With DFT (r2SCAN), we obtain for monoclinic VNiO4 [P2/c] a calculated electronic band gap of 0.00 eV.
With PET-OMat-S (machine-learned potential), we obtain for TiNb3Co7Ag [R3m] a stiffness matrix element C44 of 88.26 GPa, a VRH Poisson's ratio of 0.275, a longitudinal sound velocity v_l (polycrystalline) of 5.872 km/s, a v_t (polycrystal) of 3.272 km/s and a θ_D from the mean sound velocity of 458.0 K.
Calculations on trigonal Al6Cu3Ag [P3m1] with DFT (PBEsol) (remark: without LO-TO splitting) yield a highest optical phonon frequency at Γ of 345 cm⁻¹.
With EAM (force field), we obtain for monoclinic Cu2Ni8Fe [C2/m] a modulus of rigidity (Hill average) of 76.74 GPa, a Young's modulus (Voigt–Reuss–Hill average) of 198.8 GPa, a VRH Poisson's ratio of 0.296, a longitudinal sound velocity v_l (polycrystalline) of 5.467 km/s, a v_t (polycrystal) of 2.945 km/s and a θ_D from the mean sound velocity of 438.4 K.